Simulation summary

| compound | case | method | remark | shortest Si–Ni bond [Å] | d_max(Si–Ni) [Å] | length of the Si–Si bond [Å] | Si–S bond length to the adsorbate [Å] |
|---|---|---|---|---|---|---|---|
| bare NiSi(010), in the setting Pnma, whose b is the shortest axis | surface Si atom (bonded to 4 Ni and Si, and to S of the adsorbate; level with the adsorbate-free surface's top heavy atom) beside intact adsorbed SOCl2, coverage 0.89 per nm² | r2SCAN+rVV10 | the thin slab distorts; the surface is metastable, as it has a lower form; at best metastable, as a reacted form is lower | 2.30 | 2.39 | 2.52 | 2.52 |